Computed values

formula	symmetry	functional	calculated E_g [eV]
NaMgAsO4	#82	r2SCAN	4.60